{"formula": "wurtzite aluminum arsenide", "sg": "P6₃mc", "xc": "r2SCAN meta-GGA", "D_calc [g cm⁻³]": 3.697, "average distance from each atom to its closest neighbor [Å]": 2.456, "lattice constant a [Å]": 4.006, "c lattice constant [Å]": 6.588, "shortest interatomic distance involving Al [Å]": 2.456, "experiment": "AlAs (F-43m): density 3.79 g/cm³ (298 K)"}
{"formula": "SnSi₄Ge₂C", "sg": "Pm", "xc": "r2SCAN meta-GGA", "D_calc [g cm⁻³]": 4.135, "average distance from each atom to its closest neighbor [Å]": 2.183, "lattice constant a [Å]": 6.211, "cell parameter along the b axis [Å]": 3.781, "c lattice constant [Å]": 6.641, "cell angle beta (conventional cell) [°]": 90.13}
{"formula": "BaCdW₂O₈", "sg": "I4̄m2", "xc": "HSE06 hybrid DFT", "D_calc [g cm⁻³]": 6.057, "average distance from each atom to its closest neighbor [Å]": 1.896, "lattice constant a [Å]": 7.657, "c lattice constant [Å]": 6.970, "average distance from the Cd site to its 8 nearest neighbors [Å]": 2.613}
{"formula": "Nb₂Os₃Sn₂", "sg": "R3m", "xc": "r2SCAN meta-GGA", "D_calc [g cm⁻³]": 13.23, "average distance from each atom to its closest neighbor [Å]": 2.684, "lattice constant a [Å]": 4.465, "c lattice constant [Å]": 21.68, "first-shell ⟨d⟩ at the Os site [Å]": 2.872}
{"formula": "CdZn₃SeS₂Te", "sg": "Cm", "xc": "HSE06 hybrid DFT", "D_calc [g cm⁻³]": 4.958, "average distance from each atom to its closest neighbor [Å]": 2.461, "lattice constant a [Å]": 15.19, "cell parameter along the b axis [Å]": 4.062, "c lattice constant [Å]": 7.095, "cell angle beta (conventional cell) [°]": 117.6}
{"formula": "Nb₃Sb", "sg": "Pm3̄n", "case": "(110) in-plane biaxial strain of +1.2%", "xc": "r2SCAN meta-GGA", "D_calc [g cm⁻³]": 8.910, "average distance from each atom to its closest neighbor [Å]": 2.722, "shortest Nb–neighbor distance in the first coordination shell [Å]": 2.636, "maximum distance from Nb to its first-shell neighbors [Å]": 3.277, "out-of-plane strain normal to (110) [%]": -1.018, "experiment": "unstrained Nb3Sb (β-W, Pm-3n): density 8.83 g/cm³"}
{"formula": "HfSn5Se12", "sg": "C2", "xc": "DFT (PBEsol)", "D_calc [g cm⁻³]": 4.803, "average distance from each atom to its closest neighbor [Å]": 2.535, "lattice constant a [Å]": 13.11, "cell parameter along the b axis [Å]": 7.402, "c lattice constant [Å]": 13.61, "cell angle beta (conventional cell) [°]": 115.8}
{"formula": "TiCu₂Zn", "sg": "Fm3̄m", "xc": "r2SCAN meta-GGA", "D_calc [g cm⁻³]": 7.642, "average distance from each atom to its closest neighbor [Å]": 2.569, "lattice constant a [Å]": 5.933, "average distance from the Cu site to its 12 nearest neighbors [Å]": 2.702}
{"formula": "Nb2Mo2CN3", "sg": "Pm", "xc": "r2SCAN meta-GGA", "D_calc [g cm⁻³]": 8.498, "average distance from each atom to its closest neighbor [Å]": 2.178, "lattice constant a [Å]": 5.677, "cell parameter along the b axis [Å]": 2.927, "c lattice constant [Å]": 5.812, "cell angle beta (conventional cell) [°]": 119.1}
{"formula": "InCu₂Sb", "sg": "R3̄m", "xc": "r2SCAN meta-GGA", "D_calc [g cm⁻³]": 7.808, "average distance from each atom to its closest neighbor [Å]": 2.690, "lattice constant a [Å]": 4.097, "c lattice constant [Å]": 15.96, "average distance from the Cu site to its 6 nearest neighbors [Å]": 2.715}
{"formula": "NaHHfF₆", "sg": "P1", "xc": "DFT (PBEsol)", "D_calc [g cm⁻³]": 4.248, "average distance from each atom to its closest neighbor [Å]": 1.708, "cell parameter along the b axis [Å]": 5.201, "c lattice constant [Å]": 5.219, "average distance from the Na site to its 7 nearest neighbors [Å]": 2.456}
{"formula": "TaSiC2", "sg": "P63mc", "xc": "r2SCAN meta-GGA", "D_calc [g cm⁻³]": 7.883, "average distance from each atom to its closest neighbor [Å]": 1.959, "lattice constant a [Å]": 3.202, "c lattice constant [Å]": 11.06, "average distance from the Ta site to its 4 nearest neighbors [Å]": 2.074}
{"formula": "InAlTe₃", "sg": "Cmc2₁", "xc": "r2SCAN+D3(BJ)", "D_calc [g cm⁻³]": 5.372, "average distance from each atom to its closest neighbor [Å]": 2.673, "lattice constant a [Å]": 4.230, "cell parameter along the b axis [Å]": 22.00, "c lattice constant [Å]": 6.970, "first-shell ⟨d⟩ at the Te site [Å]": 2.635}
{"formula": "InScGaY₂N₅", "sg": "Cm", "xc": "r2SCAN meta-GGA", "D_calc [g cm⁻³]": 5.141, "average distance from each atom to its closest neighbor [Å]": 2.099, "lattice constant a [Å]": 18.43, "cell parameter along the b axis [Å]": 3.531, "c lattice constant [Å]": 4.913, "cell angle beta (conventional cell) [°]": 105.3}
{"formula": "K₄PtP₂S₈", "sg": "P1̄", "xc": "HSE06 hybrid DFT", "D_calc [g cm⁻³]": 2.685, "average distance from each atom to its closest neighbor [Å]": 2.363, "lattice constant a [Å]": 6.482, "cell parameter along the b axis [Å]": 7.044, "c lattice constant [Å]": 9.168, "average distance from the Pt site to its 4 nearest neighbors [Å]": 2.334}
{"formula": "HgInSbS", "sg": "Cm", "xc": "r2SCAN meta-GGA", "D_calc [g cm⁻³]": 6.286, "average distance from each atom to its closest neighbor [Å]": 2.617, "average distance between Hg and its 4 nearest neighbours [Å]": 2.738}
{"formula": "Pb₄GeCSn₂", "sg": "R3m", "xc": "r2SCAN meta-GGA", "D_calc [g cm⁻³]": 7.400, "average distance from each atom to its closest neighbor [Å]": 2.591, "lattice constant a [Å]": 4.457, "c lattice constant [Å]": 45.04, "average distance between each Ge atom and its closest neighbour [Å]": 1.923, "average distance between each C atom and its closest neighbour [Å]": 1.923}
{"formula": "BaSnN2", "sg": "P4/nmm", "xc": "r2SCAN meta-GGA", "D_calc [g cm⁻³]": 6.594, "average distance from each atom to its closest neighbor [Å]": 2.228, "lattice constant a [Å]": 4.109, "c lattice constant [Å]": 8.472, "average distance from the Sn site to its 5 nearest neighbors [Å]": 2.186}
{"formula": "LuTlS₂", "sg": "R3̄m", "xc": "DFT (PBEsol)", "D_calc [g cm⁻³]": 7.660, "average distance from each atom to its closest neighbor [Å]": 2.795, "lattice constant a [Å]": 3.875, "c lattice constant [Å]": 22.18, "average distance from the S site to its 3 nearest neighbors [Å]": 2.674, "experiment": "a = 3.98, c = 22.59 Å (alpha-NaFeO2 type)"}
{"formula": "Ag₂ZnPbSe₄", "sg": "I4̄", "xc": "r2SCAN meta-GGA", "D_calc [g cm⁻³]": 6.151, "average distance from each atom to its closest neighbor [Å]": 2.531, "lattice constant a [Å]": 6.086, "c lattice constant [Å]": 11.72, "average distance from the Se site to its 4 nearest neighbors [Å]": 2.606}
{"formula": "GeO₂ (germanium dioxide)", "sg": "P1", "xc": "DFT (PBEsol)", "D_calc [g cm⁻³]": 2.963, "lattice constant a [Å]": 5.155, "cell parameter along the b axis [Å]": 7.444, "c lattice constant [Å]": 7.450, "experiment": "GeO2 (phase not stated): density 4.2 g/cm³"}
{"formula": "BaAgCuAs₂", "sg": "I4̄m2", "xc": "r2SCAN meta-GGA", "D_calc [g cm⁻³]": 6.928, "average distance from each atom to its closest neighbor [Å]": 2.795, "lattice constant a [Å]": 4.486, "c lattice constant [Å]": 10.93, "average distance from the Ag site to its 4 nearest neighbors [Å]": 2.632}
{"formula": "AlScZr₂", "sg": "P4mm", "xc": "r2SCAN meta-GGA", "D_calc [g cm⁻³]": 4.897, "average distance from each atom to its closest neighbor [Å]": 3.029, "lattice constant a [Å]": 3.209, "c lattice constant [Å]": 8.377, "average distance from the Al site to its 12 nearest neighbors [Å]": 3.052}
{"formula": "GaAl₄N₂As₃", "sg": "I4̄m2", "xc": "r2SCAN meta-GGA", "D_calc [g cm⁻³]": 4.243, "average distance from each atom to its closest neighbor [Å]": 2.164, "lattice constant a [Å]": 3.666, "c lattice constant [Å]": 25.07, "average distance from the As site to its 4 nearest neighbors [Å]": 2.376}
{"formula": "Au₂HgSiS₂Se₂", "sg": "Fmm2", "xc": "r2SCAN meta-GGA", "D_calc [g cm⁻³]": 7.366, "average distance from each atom to its closest neighbor [Å]": 2.309, "lattice constant a [Å]": 8.027, "cell parameter along the b axis [Å]": 8.417, "c lattice constant [Å]": 11.28, "average distance from the Au site to its 4 nearest neighbors [Å]": 2.570}
{"formula": "MgSnP₂", "sg": "I4̄2d", "xc": "r2SCAN meta-GGA", "D_calc [g cm⁻³]": 3.412, "average distance from each atom to its closest neighbor [Å]": 2.525, "lattice constant a [Å]": 5.893, "c lattice constant [Å]": 11.49, "average distance from the Sn site to its 4 nearest neighbors [Å]": 2.519}
{"formula": "Sc₆In₃PN₂", "sg": "C2/m", "xc": "r2SCAN meta-GGA", "D_calc [g cm⁻³]": 4.993, "average distance from each atom to its closest neighbor [Å]": 2.481, "lattice constant a [Å]": 5.872, "cell parameter along the b axis [Å]": 10.18, "c lattice constant [Å]": 7.743, "cell angle beta (conventional cell) [°]": 104.7}
{"formula": "HfZrSSe₂Te", "sg": "P1", "xc": "r2SCAN+D3(BJ)", "D_calc [g cm⁻³]": 6.120, "average distance from each atom to its closest neighbor [Å]": 2.640, "lattice constant a [Å]": 7.453, "cell parameter along the b axis [Å]": 7.454, "c lattice constant [Å]": 7.569, "average distance between Zr and its 6 nearest neighbours [Å]": 2.711}
{"formula": "InAl3N4", "sg": "Pmm2", "xc": "r2SCAN meta-GGA", "D_calc [g cm⁻³]": 4.528, "average distance from each atom to its closest neighbor [Å]": 1.921, "lattice constant a [Å]": 3.183, "cell parameter along the b axis [Å]": 6.429, "c lattice constant [Å]": 4.512, "average distance from the N site to its 4 nearest neighbors [Å]": 1.963}
{"formula": "ScAg₅Si", "sg": "P4/mmm", "xc": "r2SCAN meta-GGA", "D_calc [g cm⁻³]": 7.899, "average distance from each atom to its closest neighbor [Å]": 2.699, "lattice constant a [Å]": 4.316, "c lattice constant [Å]": 6.910, "first-shell ⟨d⟩ at the Ag site [Å]": 2.829}
{"formula": "Au₂SiS₃", "sg": "Cmc2₁", "xc": "r2SCAN meta-GGA", "D_calc [g cm⁻³]": 6.002, "average distance from each atom to its closest neighbor [Å]": 2.201, "lattice constant a [Å]": 12.39, "cell parameter along the b axis [Å]": 7.811, "c lattice constant [Å]": 5.928, "average distance from the Au site to its 4 nearest neighbors [Å]": 2.650}
{"formula": "Sc₃AuZn₃Si₂", "sg": "P6̄2m", "xc": "r2SCAN meta-GGA", "D_calc [g cm⁻³]": 6.362, "average distance from each atom to its closest neighbor [Å]": 2.616, "lattice constant a [Å]": 6.535, "c lattice constant [Å]": 4.122, "average distance from the Au site to its 9 nearest neighbors [Å]": 2.690}